crystal & symmetry & system & method & valence-band deformation potential [eV] \\
\hline
GeAsTe$_3$ & R$\bar{3}$, no. 148 & temperature: 600, bands: hse06, carriers: holes, doping: 19 & strained cells' levels (r²SCAN, without spin-orbit coupling) & 1.7 \\
AuAlGeTe$_4$ & I$\bar{4}$, no. 82 & temperature: 600, bands: hse06, carriers: holes, doping: 19 & strained cells' levels (r²SCAN, without spin-orbit coupling) & 3.0 \\
Se$_5$S & C2, no. 5 & temperature: 600, bands: hse06, carriers: holes, doping: 19 & strained cells' levels (r²SCAN, without spin-orbit coupling) & 1.5 \\
BaSrHgSn & F$\bar{4}$3m, no. 216 & - & strained cells' levels (r²SCAN, without spin-orbit coupling) & 0.2 \\
MgNb$_2$Co$_3$Sb$_3$ & Imm2, no. 44 & temperature: 600, bands: hse06, carriers: holes, doping: 19 & strained cells' levels (r²SCAN, without spin-orbit coupling) & 2.3 \\
LiMoO2 & P-1 & temperature: 900, bands: hse06, carriers: holes, doping: 19 & strained cells' levels (r²SCAN, without spin-orbit coupling) & 2.5 \\
YAuTe$_2$ & P$\bar{4}$2$_1$m, no. 113 & temperature: 600, bands: hse06, carriers: holes, doping: 19 & strained cells' levels (r²SCAN, without spin-orbit coupling) & 1.7 \\
CsGa$_5$Te$_8$ & I$\bar{4}$m2, no. 119 & temperature: 600, bands: hse06, carriers: holes, doping: 19 & strained cells' levels (r²SCAN, without spin-orbit coupling) & 1.2 \\